NiPtGa6 in No. 12 was studied in DFT-r2SCAN, where its states at Fermi level with spin-orbit coupling equals 0.35 per eV per atom.
Within r2SCAN+rVV10, C13H12Br2N4OZn in No. 2 is found to have an electron density of states mass of 6.7 m_e, an effective density of conduction states at 300 K of 4.3e+20 per cm³, a distance to the next conduction band of 0.02 eV, a hole mass of 6.0 m_e, a hole density of states mass of 8.3 m_e and an effective density of valence states at 300 K of 6e+20 per cm³.
MgV6O15 in Cm was studied in r2SCAN+U, where its net moment equals 0.09 μB/atom.
RbTmSeS in R3m was studied in r2SCAN+rVV10, where its electron mass (in the ab plane) equals 0.46 m_e and its electron mass (along c) equals 0.65 m_e.